DFT-r2SCAN run on Pd5AgSi (P4/mmm) finished: L* = 80, color coordinate a* = 0.00, b* (CIELAB color) = 4, C* (CIELAB color) = 4
DFT-r2SCAN run on MoNi2Rh (Pnma) finished: average partial charge on molybdenum by Bader partitioning = 0.90 e, average partial charge on nickel by Bader partitioning = -0.17 e, average partial charge on rhodium by Bader partitioning = -0.56 e
DFT-r2SCAN run on LaRh (Cmcm) finished: interband contribution to ε_2 at 0.5 eV = 45, interband contribution to ε_2 at 0.75 eV = 43, interband contribution to ε_2 at 1 eV = 36, interband contribution to ε_2 at 1.25 eV = 36, interband contribution to ε_2 at 1.5 eV = 33, interband contribution to ε_2 at 2 eV = 27
DFT-r2SCAN run on Mn3Ir (Cmcm) finished: magnitude of m_s(Mn) with SOC = 3.70 μB, magnitude of m_s(Ir) with SOC = 0.15 μB, total m_s (with SOC) = 3.86 μB per formula unit